DFT results

With r2SCAN on HSE06 geometries, we obtain for Re on Al's site in wurtzite AlN (P63mc) (charge +3, spin 1/2, about Cs symmetry, nucleus: Al with 4 N at 1.84 to 2.06 Å, 3.12 Å from the atom with the most spin, mean of 2 alike) (remark: the isotropic part lacks core polarization) an isotropic component of the aluminum-27 hyperfine interaction of 7.62 MHz and an axial part b of the aluminum-27 hyperfine interaction (A∥ = A_iso + 2b) of 0.83 MHz.
Calculations on the Ca_Al defect in alpha-Al2O3 (R-3c) (charge +2, spin 3/2, about C3 symmetry, nucleus: Al with 6 O at 1.82 to 1.99 Å, 3.25 Å from the atom with the most spin, mean of 3 alike) with HSE (remark: the ground state is unsure; the isotropic part lacks core polarization) yield an isotropic component of the aluminum-27 hyperfine interaction of -3.93 MHz and an axial part b of the aluminum-27 hyperfine interaction (A∥ = A_iso + 2b) of 0.27 MHz.